Compound	Symmetry	Case	Functional	Remark	Result
reaction Al(N(CH3)2)2(iPr-amd)* → Al(N(CH3)2)(iPr-amd)* + N(CH3)2* on Al-terminated θ-CuAl2(001)	-	iPr-amd: N,N'-diisopropylacetamidinate	RPBE//rev-vdW-DF2	this method puts whole depositions too far uphill	reaction energy relative to isolated adsorbed species, without coadsorbate interactions -0.31 eV
defect complex of an oxygen vacancy and an added nitrogen atom near the a-Al<sub>2</sub>O<sub>3</sub>/a-InGaZn<sub>4</sub>O<sub>7</sub> heterointerface	-	distance from interface 2 into the amorphous Al<sub>2</sub>O<sub>3</sub>: 0.4 Å	r²SCAN	one site in one model; a metastable level in HSE06; the same calculation in HSE06 missed its lab check	+1/0 trap level above the valence band edge of amorphous InGaZn<sub>4</sub>O<sub>7</sub> 0.41 eV; 0/-1 trap level above the valence band edge of amorphous InGaZn<sub>4</sub>O<sub>7</sub> 0.76 eV
clean m-ZrO<sub>2</sub>(-111)	-	etch step CH3Cl(g) → CH3 (on 1 O) + Cl (on 1 Zr) (CH3Cl breaking its C-Cl bond), periodic surface cell, 1.33 nm² in area	r²SCAN+rVV10	not checked against measurements	initial-state adsorption energy E<sub>ads</sub> (negative values indicate binding) -0.78 eV; E(product) − E(separated reactants) -1.49 eV
single Na atom inserted into the a-Si:H network at 10 at.% H	-	in charge state +1, mean value across supercells	r²SCAN	a learned potential made the glass	M<sub>tot</sub> (initial state of migration) 0 μ_B; minimum Na–neighbour separation at the beginning of the migration path 2.28 angstrom; elastic strain energy of the glass network at the start of migration -0.30 eV
a-InGaZnO (In:Ga:Zn = 3:1:1)	-	O atom (bonded to 3 In; to 4 In without the defect; 3.22 Å from the defect) at interstitial H (charge -1; as H on metal; nearest metals In at 1.8 Å, Ga at 1.9 Å, In at 2.8 Å, In at 3.0 Å and In at 3.2 Å)	r²SCAN	not checked against measurements; a learned potential made the glass; usually not the lowest form at this charge; without the cell's charged background, about 0.2 eV higher per unit of positive charge; with the core hole its sign may differ	ΔE<sub>B</sub>(O 1s, initial state) with respect to the pristine-film O average -0.22 eV; ΔE<sub>B</sub>(O 1s, initial state) with respect to the same site in the defect-free cell -0.25 eV
a-InGaZnO (In:Ga:Zn = 1:3:6)	-	Zn atom (bonded to 5 O; 3.19 Å from the defect) at interstitial H (charge -1; as H on metal; nearest metals Ga at 1.6 Å, Zn at 1.9 Å, Ga at 2.5 Å, Zn at 3.2 Å and Zn at 3.5 Å)	HSE06 on r²SCAN geometries	such values missed their lab check; a learned potential made the glass; usually not the lowest form at this charge	C_Q (e²qQ/h) of ⁶⁷Zn -16.0 MHz
In<sub>2</sub>O<sub>3</sub> with an amorphous structure	-	In atom (neighbours O at 2.12, 2.17, 2.19 and 2.22 Å; H at 1.83 Å; nearest metal In at 3.13 Å; 1.83 Å from the defect) at an O vacancy holding one H (charge +1; as H on metal; the missing O was bonded to 3 In; nearest metals In at 2.1 Å, In at 2.3 Å, In at 3.1 Å, In at 3.7 Å and In at 3.9 Å)	LAK ΔSCF on r²SCAN geometries	not checked against measurements; a learned potential made the glass; includes a lasting rearrangement of the glass; without the cell's charged background, about 0.2 eV higher per unit of positive charge	E<sub>B</sub>(In 3d) − ⟨E<sub>B</sub>(In 3d, defect-free film)⟩ 0.55 eV
amorphous Si<sub>3</sub>N<sub>4</sub> bearing 4.3 NH<sub>2</sub> groups and 4.3 NH groups per square nanometer	-	surface Si atom (bonded to 3 N, and to F of the adsorbate; 1.3 Å below the adsorbate-free surface's top heavy atom) beside reacted MoF6 (split into F5Mo (on N) and F (on Si)), 0.86 nm⁻² coverage	r²SCAN ΔSCF on r²SCAN+rVV10 geometries	its lab check passed, but had no case like this; one small patch, and a learned potential made the glass; the surface is metastable, as it has a lower form; other products may be lower	Si 2p3/2 binding energy (referenced to the vacuum level of the adsorbate-free surface, calibrated to one measured line) 106.20 eV; ΔBE(Si 2p3/2) vs. the substrate peak 0.97 eV; initial-state component of the Si 2p3/2 binding energy shift with respect to the substrate line 0.60 eV; core-hole screening contribution to the Si 2p3/2 BE shift relative to the substrate signal 0.37 eV
hydrogen interstitial near the interface between orthorhombic Hf<sub>0.5</sub>Zr<sub>0.5</sub>O<sub>2</sub>(100) and amorphous SiO<sub>2</sub>	-	0.9 Å into the amorphous SiO2 from interface 1, bonded to 1 O at charge +1, bonded to 1 Si at charge -1, Fermi level at the VBM of orthorhombic Hf0.5Zr0.5O2, against H2 molecules	HISS	one site in one model; not checked against measurements	ΔH<sub>f</sub> (q = +1) -4.46 eV; ΔH<sub>f</sub> (q = -1) 5.01 eV
vacancy-compensated Sc-doped Pca2₁ ZrO<sub>2</sub>, Sc on 6.25% of cation sites and vacancies on 1.56% of O sites	-	(111) thin film, +3% epitaxial strain, one Zr<sub>30</sub>Sc<sub>2</sub>O<sub>63</sub> SQS supercell, lowest unconstrained path found for ferroelectric switching of 32 f.u.	r²SCAN+rVV10	the polar phase is strongly distorted	V<sub>TS</sub> per cation 34.79 Å3; computed E<sub>g</sub> (at the transition state) 4.08 eV
the gas-phase ion-pair formation e⁻ + MoHF2 → MoF2⁺ + H⁻ + e⁻	-	-	CCSD(T)//ωB97X-D3(BJ)	not checked against measurements	0 K thermochemical threshold energy 10.80 eV
the gas-phase reaction V(NEtMe)4 + NH3 → V(NH2)(NEtMe)3 + HNEtMe	-	-	r²SCAN-D4//PBE0-D3(BJ)	not checked against measurements	ΔH_298K for the reaction 17.1 kJ mol⁻¹
one Bi atom on free-standing monolayer 1H-MoSe2 with a vacancy of one Mo and three of its Se neighbours (cut from the upper face)	-	-	rev-vdW-DF2 on r²SCAN+rVV10 geometries	not checked against measurements; leaving the opening costs more	permeation barrier through the sheet from the upper side, relative to the adsorption site where the atom lands 1.32 eV; E<sub>b</sub>(bottom→top) through the sheet, referenced to the landing site 1.25 eV
non-crystalline HfO<sub>2</sub> with 6.7 surface OH groups per square nanometer	-	reaction [C4H9S]* + Hf(MeCp)2Me2 → Me* + [C4H9S]Hf(MeCp)2Me (Hf(MeCp)2Me2 = dimethylbis(methylcyclopentadienyl)hafnium) at a full inhibitor layer of butanethiol (bound by BuSH + OH* → C4H9S* + H2O; 3.3 per nm²), less one molecule per cell,, 1.19 nm² surface unit cell, gas-phase pressure of 10 Pa	transition-state theory on r²SCAN+rVV10	not checked against measurements; one patch of a glass that a learned potential made; with estimated vibrations	log10 of the site-normalised net rate (s⁻¹) at 150 °C, parallel reactions not considered -14.3; log10 of the site-normalised net rate (s⁻¹) at 250 °C, parallel reactions not considered -10.7; log10 of the site-normalised net rate (s⁻¹) at 350 °C, parallel reactions not considered -8.3
a (110) superlattice of rock-salt MgO and BeO	-	5 and 1 cation planes in turn, stress-free, space group Pm, pseudocubic axes a ≤ b, single domain at 0 K and fixed strain	GGA-PBEsol	not checked against measurements; r2SCAN+rVV10 misses the rise in permittivity seen in real (Be,Mg)O films	smallest principal component of the static permittivity tensor 9.18; intermediate principal component of the diagonalized static dielectric tensor 9.60; max. principal static k-value 10.7
single gas-phase pair of neutral Te and Ba atoms	-	lowest state found, referenced to the free atoms	scalar-relativistic Hartree-Fock	not checked against measurements	E<sub>int</sub> at R = 0.8 Å 816.7 eV; E<sub>int</sub> at R = 0.9 Å 527.9 eV; E<sub>int</sub> at R = 1 Å 347.8 eV; E<sub>int</sub> at R = 1.1 Å 236.0 eV; E<sub>int</sub> at R = 1.2 Å 164.6 eV; E<sub>int</sub> at R = 1.3 Å 117.0 eV
one Ag atom on free-standing monolayer 1H-WS2 with two S vacancies, one in each face and as close as they can be	-	where it lands	r²SCAN+rVV10	this method missed its lab check	magnitude of z relative to the sheet midplane 2.25 angstrom
HfSi (hafnium monosilicide)	Pnma, #62	(111) face, outer planes as cut: Si/Hf/Si/Hf at depths of 0.0/0.7/0.8/1.1 Å, axes: 6.9 × 3.8 × 5.2 Å	r²SCAN+rVV10//rev-vdW-DF2	not checked against measurements	electron work function 4.33 eV
tetragonal tin monoxide	-	tantalum-on-tin substitution (TaSn)	HSE	an unsure finite-size correction; spin-orbit coupling matters here, and is left out; less sure for a partly filled d or f shell; a charge may not be stable; this method missed its lab check	(+/2+) double donor level above the valence band 0.12 eV; (+/2+) double donor level below the conduction band 0.22 eV
bcc W asymmetric Σ27 35.4° (1 -4 1)/(-11 -4 5) grain boundary with interstitial O	-	MLIP stability rank 12/88 (rank 1 most stable), solute coverage 0.78 atoms/nm²	PBEsol + Landauer transport	the same calculation in r2SCAN missed its lab check on pure metals' clean boundaries	ΔRA relative to the clean boundary -0.019 fΩ m²; RA 1.35 fΩ m²; average electron reflection coefficient, incident from the (1 -4 1) grain 56.2 %; average electron reflection coefficient, incident from the (-11 -4 5) grain 55.4 %; area-normalized Landauer conductance 0.4147 ×10¹⁵ S/m²
gas-phase dissociative electron attachment e⁻ + Ti(OiPr)2 → Ti(OiPr)⁻ + OiPr	-	-	PBE0-D3(BJ)//ωB97X-D3(BJ)	not checked against measurements	0 K thermochemical threshold energy 4.23 eV
gaseous CoCl2(NCMe)	-	name: (acetonitrile)dichlorocobalt	binary-encounter-Bethe (BEB) theory on Hartree-Fock orbitals with an ωB97M-V threshold	not checked against measurements; Hartree-Fock's electronic state may differ from DFT's	peak electron-impact TICS 14.8 Å²; electron energy E<sub>max</sub> at peak ionization cross section 78 eV
2H-WS2	P63/mmc	Ce on W's site, with the pure elements as reservoirs	HSE	a hybrid suits this metal reservoir poorly; not checked against measurements	formation energy with the Fermi level at midgap -0.08 eV; q minimizing the formation energy E<sub>f</sub>(q) at E<sub>F</sub> = E<sub>g</sub>/2 above the VBM -2 e; formation energy at the VBM for charge state -1 0.76 eV; formation energy at the VBM for charge state -2 1.51 eV
Ta (tantalum)	Im-3m, #229	substitutional gallium (GaTa)	r²SCAN	-	relaxation volume in a 216-site supercell -2.9 Å3; nearest defect atom–Ta distance 2.87 angstrom; Bader charge on the Ga point-defect atom -0.76 e
Al2O3	-	recoiling O atom, corundum structure, bonded to 4 Al, 190-atom cell at 0 K, kicked along [-0.23 1 -0.77 0.51], 55° from pointing at a bonded neighbour, on a line that passes 0.7 Å from the O atom 2.6 Å ahead, one trajectory after a recoil of 39.1 eV	HSE06 on r²SCAN geometries	not checked against measurements	excess energy of the relaxed damaged cell over the undamaged cell 11.26 eV
one oxygen atom introduced into the amorphous Al<sub>60</sub>Ti<sub>40</sub> structure	-	one simulation box, in the deepest energy well, surrounded by Ti at 1.96, 1.96, 1.98 and 1.99 Å	r²SCAN	a learned potential made the glass	vibration frequency of the softest of the three oxygen modes in a static host 382 1/cm; ν<sub>2</sub> of O (fixed host, ν<sub>1</sub> ≤ ν<sub>2</sub> ≤ ν<sub>3</sub>) 432 1/cm; wavenumber of the highest of three localised oxygen modes in a rigid host 544 1/cm
Pb-doped anatase TiO<sub>2</sub> with 1 Pb substituting for Ti and 1 oxygen vacancy per 8 formula units	-	lowest in energy of the arrangements tried, relaxed to σ<sub>ij</sub> = 0, Cm space group	r²SCAN+rVV10	not checked against measurements; the anatase cell is partly reconstructed	smallest lattice constant 3.625 angstrom; intermediate lattice parameter 3.829 angstrom; longest unit-cell edge 10.580 angstrom; formula-unit volume 36.33 Å3; maximum atomic displacement from ideal positions 1.03 angstrom
Pd<sub>5</sub>AgP	P4/mmm, #123	-	r²SCAN	not checked against measurements	areal ballistic conductance for transport normal to the (001) plane 0.579 ×10¹⁵ S/m²; areal ballistic conductance for transport normal to the (100) plane 0.557 ×10¹⁵ S/m²; areal ballistic conductance for transport normal to the (110) plane 0.594 ×10¹⁵ S/m²; areal ballistic conductance for transport normal to the (101) plane 0.573 ×10¹⁵ S/m²; areal ballistic conductance for transport normal to the (111) plane 0.585 ×10¹⁵ S/m²; ballistic conductance per area, mean over all planes 0.576 ×10¹⁵ S/m²
t-phase (P42/nmc) ZrO<sub>2</sub> with Al and Ga dopants on 6.25% and 6.25% of the cation sites and compensating vacancies on 3.12% of the O sublattice	-	cell and ions relaxed to zero stress, single Zr<sub>28</sub>Al<sub>2</sub>Ga<sub>2</sub>O<sub>62</sub> SQS cell	r²SCAN+rVV10	this method missed its lab check; the tetragonal cell is distorted, and is tetragonal only on average	average low-frequency dielectric constant at constant strain 29.0; smallest principal component of the clamped static dielectric tensor 20.7; middle principal static relative permittivity at fixed strain 30.0; maximum principal value of the clamped static dielectric tensor (constant strain) 36.1
perovskite polymorph of BaTiO<sub>3</sub>	-	monoclinic Cm film, (110) epitaxy, isotropic in-plane strain +2%, pseudocubic b ≥ a	GGA-PBEsol	the same calculation in r2SCAN+rVV10 missed its lab check; the cell is polar, so this may be a frozen ferroelectric's response; r2SCAN+rVV10 missed a lab check of how strain shifts anatase's soft mode	ω<sub>soft</sub> (E ∥ a) 143 1/cm; soft-mode frequency along the b axis 143 1/cm; frequency of the soft mode polarized along c 143 1/cm; fraction of the a-axis ionic permittivity due to the soft mode 0.12; Δε<sub>soft</sub>/ε<sub>ion</sub> along b 0.12; c-axis soft-mode contribution normalized to the c-axis ionic dielectric constant 0.13
non-polar orthorhombic HfO<sub>2</sub> (space group Pbcn) co-doped with 12.5 cat.% In and 12.5 cat.% Ta	-	cell and ions relaxed to zero stress, single Hf<sub>24</sub>In<sub>4</sub>Ta<sub>4</sub>O<sub>64</sub> SQS cell	HSE06 on r²SCAN+rVV10 geometries	not checked against measurements	computed E<sub>g</sub> (counting any defect levels) 5.61 eV
excess K atom in non-crystalline InGaZnO<sub>4</sub>	-	in charge state +1, mean value across supercells	r²SCAN	not checked against measurements; a learned potential made the glass; a lower path may be missing	migration barrier over 10 Å from the lowest-energy site 3.05 eV